Calculated properties

Compound; Space group; Case; Functional; Remark; Result
second transition state in the aqueous oxidation of the Si-Si bond of SiF3-SiH2PH2 (a cluster model of phosphorus-doped silicon) by H2O2; -; "3 further explicit waters, etchant at 1 mol/L, multistep oxidation; at this point: H transfer"; ωB97M-V/SMD//B3LYP-D4; -; "Wiberg index of the scissile Si–Si bond to the leaving group 0.86; IAO partial charge of the central Si 1.65 e; net atomic charge of the leaving Si from IAO population analysis 0.28 e"
non-crystalline Ga-Zn oxide of metal composition Ga:Zn = 1:1; -; "Ga atom (bonded to 5 O; 3.78 Å from the defect) at an O vacancy with one H 2.2 Å away (charge -1; as H on metal; the missing O was bonded to 1 Ga and 3 Zn; the metals nearest to the vacant site are Zn at 1.5 Å, Zn at 1.9 Å, Zn at 2.1 Å, Ga at 2.3 Å and Ga at 3.4 Å)"; r2SCAN; "such values missed their lab check; a learned potential made the glass; the structure isn't a minimum in HSE06; metals trap two of the electrons"; "C_Q(⁷¹Ga) -20.7 MHz; electric-field-gradient (EFG) asymmetry η 0.88"
(Ti, C)-codoped rock-salt AlN with 8.33% of the cations replaced by Ti and 8.33% of the anions by C; -; zero stress, one Al44Ti4C4N44 special quasirandom structure (SQS); r2SCAN+rVV10; -; "effective coordination of C atoms 5.9; mean bond length at C sites 2.038 Å"
tungsten; Pm-3n, No. 223; A15, [110](001) shear, all other σij = 0; r2SCAN; past the first instability in r2SCAN; true stress in shear at 28% strain 21.5 GPa
tantalum hemicarbide; P-3m1, No. 164; Cl interstitial defect (Cl_i), most stable, Cl-for-C kick-out, Cl surrounded by 6 Ta, host C relaxed off lattice sites, reservoir Cl2(g); r2SCAN; "not checked against measurements; the lowest interstitial has a host atom off its site, which may take a high barrier to reach; in the undisturbed crystal it would dissolve less, bind to vacancies more strongly and perhaps move faster"; "energy of solution ΔE_sol (ZPE not included) 4.68 eV; zero-point-corrected energy of solution ΔE_sol 4.73 eV"
beta-Ga2O3; C2/m; Al on Ga's site next to Mg on Ga's site, in its lowest form at each charge; DD-r2SCAN; "the supercell may bias an open shell's anisotropy; not checked against measurements"; "rate of change of the formation energy with equibiaxial tensile strain in (001), charge +1, Fermi level at the top of the valence band -18 meV/%; dE_f/dε (uniaxial stress ∥ [100], tensile ε > 0, q = +1, EF = E_VBM) 1 meV/%"
non-crystalline In-Zn oxide of metal composition In:Zn = 1:5; -; "O atom (bonded to 2 In and 2 Zn; to 2 In and 1 Zn without the defect; 3.45 Å from the defect) at interstitial H (charge -1; as a hydroxyl; nearest metals Zn at 2.5 Å, Zn at 2.5 Å, Zn at 2.5 Å, Zn at 2.6 Å and Zn at 3.1 Å)"; HSE06 on r2SCAN geometries; "such values missed their lab check; a learned potential made the glass; it may ionize in a larger cell; metals trap two of the electrons, and in HSE06 such forms are almost never as stable as charge +1"; ¹⁷O NMR quadrupolar coupling parameter C_Q 3.24 MHz
hydroxylated (101) face of α-cristobalite SiO2 with 4.9 OH nm⁻² present as single silanols; -; band of the Hf-O stretch of OH bonded to Hf (one mode per cell) at the reacting site before the step O-HfCl2(OH)* + H2O → O-HfCl(OH)2* + HCl (earlier: HfCl4 binds at O-H and loses Cl as HCl, then H2O replaces the grafted group's Cl with OH, releasing HCl), in-plane cell area of 1.6 nm²; r2SCAN+rVV10; -; "bond length averaged over the stretching bonds 1.992 Å; Cartesian harmonic force constant k coupling the two atoms along their bond 16.7 eV/Å²"
InAl3As4; P-43m; Nb on Al's site, an ordered alloy; r2SCAN; -; "Bader charge of the Nb atom in charge state +2 1.50 e; Bader charge of the Nb atom in charge state +1 1.39 e; Bader charge of the Nb atom in charge state 0 1.24 e; Bader charge of the Nb atom in charge state -1 1.08 e"
non-crystalline In-Ga oxide of metal composition In:Ga = 2:1; -; "O atom (bonded to 2 In and 2 Ga; 3.88 Å from the defect) at an O vacancy (charge 0; the missing O was bonded to 3 In; nearest metals In at 1.6 Å, In at 1.9 Å, In at 2.3 Å, In at 3.3 Å and In at 3.5 Å)"; r2SCAN; "not checked against measurements; a learned potential made the glass; with the core hole its sign may differ"; "O 1s BE shift (initial state only) vs. mean O BE of the defect-free film 0.88 eV; initial-state O 1s core-level shift (CLS) from the same atom's binding energy in the pristine structure 0.02 eV"
MoSi2(110) surface step CH3CHC(a) → CH2CHC(a) + H(a) (tetragonal phase, Mo/Si-terminated); -; -; harmonic transition-state theory on r2SCAN+rVV10//rev-vdW-DF2; the same calculation in rev-vdW-DF2 missed its lab check on barriers; "200 °C forward rate constant, log10(k/s⁻¹) 6.4; 300 °C forward rate constant, log10(k/s⁻¹) 7.4; 400 °C forward rate constant, log10(k/s⁻¹) 8.2; log10(k_rev/s⁻¹) at 300 °C, per site at unit coverages 7.9"
one Cl atom replacing one O atom in amorphous In-Ga-Zn oxide (In:Ga:Zn atomic ratio 2:3:1); -; mean across sites; DD-PBE0; "a learned potential made the glass; not checked against measurements; a lower hop is often missed; one hop doesn't show how mobile it is; the sites that gave a value needn't be typical"; minimum Cl jump barrier, charge state +1 1.29 eV